First-principles data

Sr paired with O in Al$_{5}$Ga$_{31}$N$_{36}$ | HSE06 multiphonon capture (equal parabolas, linear coupling) plus radiative capture | log₁₀ C$_{p}$ -6.44 cm³/s
Be impurity in Al$_{26}$Ga$_{10}$N$_{36}$ | HSE06 multiphonon capture (equal parabolas, linear coupling) plus radiative capture | log₁₀ C$_{p}$ -4.62 cm³/s
Li paired with O in Al$_{20}$Ga$_{16}$N$_{36}$ | HSE06 multiphonon capture (equal parabolas, linear coupling) plus radiative capture | log₁₀ C$_{p}$ -6.06 cm³/s
Mg impurity in GaN | VASP (PBE+U) | log₁₀ C$_{p}$ -4.39 cm³/s | radiative capture coefficient for electrons 1.06 10⁻¹³ cm³/s
C impurity in Al$_{27}$Ga$_{3}$In$_{6}$N$_{36}$ | HSE06 multiphonon capture (equal parabolas, linear coupling) plus radiative capture | log₁₀ C$_{p}$ -9.92 cm³/s
Zn impurity in Al$_{9}$Ga$_{27}$N$_{36}$ | VASP (PBE+U) | log₁₀ C$_{p}$ -4.88 cm³/s | radiative capture coefficient for electrons 0.615 10⁻¹³ cm³/s
Cd in Al12Ga24N36 | VASP (PBE+U) | log₁₀ C$_{p}$ -7.01 cm³/s | luminescence photon energy 2.84 eV | radiative capture coefficient for electrons 0.416 10⁻¹³ cm³/s
Mg impurity in Al$_{30}$In$_{6}$N$_{36}$ | HSE06 multiphonon capture (equal parabolas, linear coupling) plus radiative capture | log₁₀ C$_{p}$ -5.33 cm³/s
Mg impurity in Al$_{15}$Ga$_{18}$In$_{3}$N$_{36}$ | HSE06 multiphonon capture (equal parabolas, linear coupling) plus radiative capture | log₁₀ C$_{p}$ -4.33 cm³/s
Mg impurity in Al$_{25}$Ga$_{6}$In$_{5}$N$_{36}$ | HSE06 multiphonon capture (equal parabolas, linear coupling) plus radiative capture | log₁₀ C$_{p}$ -4.85 cm³/s
Ba paired with S in Al$_{15}$Ga$_{21}$N$_{36}$ | HSE06 multiphonon capture (equal parabolas, linear coupling) plus radiative capture | log₁₀ C$_{p}$ -11.1 cm³/s
Ba impurity in Al$_{16}$Ga$_{20}$N$_{36}$ | HSE06 multiphonon capture (equal parabolas, linear coupling) plus radiative capture | log₁₀ C$_{p}$ -12.0 cm³/s
Cd in Al10Ga26N36 | VASP (HSE06 on PBE+U geometries) | log₁₀ C$_{p}$ -8.60 cm³/s | luminescence photon energy 2.69 eV | radiative capture coefficient for electrons 0.499 10⁻¹³ cm³/s